## TiZr<sub>2</sub>N in Immm
optPBE-vdW results
density of states within about 0.2 eV of the Fermi level: 0.812 states/eV per atom
mean Fermi velocity: 2.785 10⁵ m/s

## TaZn3 in Pm-3m
DFT (r2SCAN) results
electron-phonon coupling constant λ: 0.199
electrons' mean free path at 300 K: 14.32 nm